Computed values

gaseous GeF2Br2, name: dibromodifluorogermane / binary-encounter-Bethe (BEB) theory on Hartree-Fock orbitals with an ωB97M-V threshold (remark: not checked against measurements) / electron-impact total ionization cross section (TICS) at 12 eV: 0.0512 Å² / electron-impact total ionization cross section (TICS) at 15 eV: 1.11 Å² / electron-impact total ionization cross section (TICS) at 20 eV: 3.45 Å² / electron-impact total ionization cross section (TICS) at 30 eV: 7.07 Å² / electron-impact total ionization cross section (TICS) at 50 eV: 10.2 Å² / electron-impact total ionization cross section (TICS) at 70 eV: 11.0 Å²
Br adatom overlayer on Mo(111), 1.2 nm² cell / r2SCAN+rVV10//rev-vdW-DF2 (remark: the surface itself rearranges) / mean energy of formation per adsorbate from Br2(g) at 12.5 per nm²: -1.92 eV